(112̄0)-oriented Ga₂Al₂SbAs₃ surface [R3m, no. 160], thickness t = 6.2 Å
functional: DFT-PBE
specific surface energy: 0.59 J/m^2

(010)-oriented Ta₂WMo₃ surface [Amm2, no. 38], thickness t = 9.2 Å
functional: DFT-PBEsol
remark: doubtful: it includes the strain energy of another functional's geometry
specific surface energy: 3.03 J/m^2